At the scalar-relativistic CCSD(T) level, the niobium–tungsten neutral-atom pair in isolation (lowest electronic state obtained, classical binary collision, repulsive part of the potential only, energy in the centre-of-mass frame) (remark: not checked against measurements) shows a transport cross-section σtr at E = 100 eV of 4.64 Å², a transport cross-section σtr at E = 300 eV of 3.18 Å², a transport cross-section σtr at E = 1000 eV of 1.89 Å² and a transport cross-section σtr at E = 3000 eV of 1.06 Å². At the HSE06-D3(BJ)//r2SCAN+rVV10 level, the reaction Zn(tfac)* + F* + Htfac(g) → Zn(tfac)2* + HF(g) (tfac = trifluoroacetylacetonate) at a top Zn atom (originally bonded to 4 F and 1 O) on fluorinated wurtzite ZnO(10-10) with 11.9 F/nm² (in-plane supercell area: 1.34 nm2) (remark: not checked against measurements; the surface is metastable, as it has a lower form) shows a ΔE_rxn for the ligand-uptake step of -0.46 eV. At the LAK on r2SCAN geometries level, a Ga atom (bonded to 4 O; 3.27 Å from the defect) at an O vacancy holding two H (charge 0; as two H on metals; the missing O was bonded to 1 In, 1 Ga and 1 Zn; nearest metals Ga at 1.8 Å, Zn at 2.2 Å, In at 2.3 Å, Zn at 2.8 Å and Ga at 3.6 Å) in a-InGaZnO4 (remark: such values missed their lab check; a learned potential made the glass; includes a lasting rearrangement of the glass) shows a nuclear quadrupole coupling constant C_Q of ⁷¹Ga of -5.6 MHz. At the DFT-r2SCAN level, C incorporated on the O sublattice adjacent to a H interstitial defect (C_O–H_i) in baddeleyite-type hafnia (charge +3, at a 3-fold site of O, C1 symmetry, atom: the defect's C, with 1 H, 2 O and 3 Hf as neighbours) shows an ωE (stiffest axis, all other atoms clamped) of 1080 cm⁻¹, an Einstein wavenumber along the intermediate principal axis (all other atoms fixed) of 801 cm⁻¹ and a single-atom vibrational frequency in the softest direction with all other atoms frozen of 747 cm⁻¹. According to LC-ωPBE-D3(BJ)/SMD//B3LYP-D4 with no outer waters, the aqueous conversion of [VOF(OH)(H2O)3]⁺ (distorted octahedral, singlet) to [VOF(OH)(H2O)2]⁺ (trigonal bipyramidal, singlet) (reaction balanced with liquid water) (remark: not checked against measurements) has a ΔG°(25 °C) of 6.3 kJ/mol. At the scalar-relativistic MP2 level, the technetium–bismuth neutral-atom pair in isolation (lowest electronic state obtained, classical binary collision, repulsive part of the potential only, energy in the centre-of-mass frame) (remark: not checked against measurements; less sure, as one determinant describes the pair poorly) shows a transport cross-section σtr at E = 100 eV of 5.79 Å², a transport cross-section σtr at E = 300 eV of 3.75 Å², a transport cross-section σtr at E = 1000 eV of 2.13 Å² and a transport cross-section σtr at E = 3000 eV of 1.19 Å². According to rev-vdW-DF2, adsorbed Pt(PF3)3 on the Si-terminated (011) facet of PtSi (axes chosen so that b < a < c) (remark: this method missed its lab check) has a formation energy ΔEf with respect to solid platinum and gaseous HF, PH3 and H2 of -6.73 eV. According to rev-vdW-DF2 on r2SCAN+rVV10 geometries, one Xe atom in Si4O5N2 (amorphous) (guest in the most stable position of one cell, its centre 3.17 Å from the nearest atom of the empty glass, nearest guest–host pair Xe–O at 3.25 Å) (remark: not checked against measurements; a learned potential made the glass) has a solution energy (relative to the free gas, negative if bound) of -0.11 eV. According to rev-vdW-DF2, an adsorbed layer of atomic oxygen on MoSi2(110) (tetragonal phase, Mo/Si-terminated) (periodic surface cell of 1.25 square nanometres) (remark: not checked against measurements) has an integral formation energy per adsorbate at 0.8 nm⁻², referred to gaseous O2 of -3.43 eV, an integral formation energy per adsorbate at 2.4 nm⁻², referred to gaseous O2 of -3.36 eV, an integral formation energy per adsorbate at 5.6 nm⁻², referred to gaseous O2 of -3.32 eV, an integral formation energy per adsorbate at 11.2 nm⁻², referred to gaseous O2 of -3.22 eV, an integral formation energy per adsorbate at 13.6 nm⁻², referred to gaseous O2 of -3.18 eV and an integral formation energy per adsorbate at 16.8 nm⁻², referred to gaseous O2 of -3.13 eV. According to DFT-r2SCAN, an In atom (bonded to 4 O; 3.47 Å from the defect) at interstitial H (charge -1; as H on metal; nearest metals Zn at 1.6 Å, In at 1.9 Å, In at 2.9 Å, Zn at 3.1 Å and In at 3.5 Å) in amorphous In-Zn oxide (In:Zn = 5:1) (remark: such values missed their lab check, which had only other elements; a learned potential made the glass; usually not the lowest form at this charge; the sign means little, as η is near 1) has a ¹¹⁵In nuclear quadrupole coupling constant (C_Q) of 325 MHz and a ηQ of 0.92. At the a collision-limit estimate on r2SCAN-D4//PBE0-D3(BJ) level, the gas-phase reaction SiF2(OH)2 → SiF(OH)2 + F (remark: not checked against measurements) shows a log10 of an upper bound on the high-pressure rate constant in s⁻¹ at 200 °C of -55.9, a log10 of an upper bound on the high-pressure rate constant in s⁻¹ at 300 °C of -43.1 and a log10 of an upper bound on the high-pressure rate constant in s⁻¹ at 400 °C of -34.1. According to r2SCAN+rVV10, a free-standing (-111) film of 6 cation layers cut from monoclinic (P21/c) HfO2 (2×1 cell, bare, doped with 1 Si for Hf per 87 Å² cell, dopants in the middle layers) (remark: not checked against measurements) has an effective coordination number averaged over Si sites of 3.9, an average Si bond length of 1.680 angstrom, a mean Si Bader charge of 3.18 e and an average change in bond vectors far from the dopants of 0.04 angstrom.